First-principles data

According to r2SCAN meta-GGA, Te substituting for In (Te_In) in wolframite-type indium vanadate (P2/c) (1/4 substitution) has a M_tot per cell of 1 μ_B and a maximum atom-resolved spin moment of 0.703 μ_B.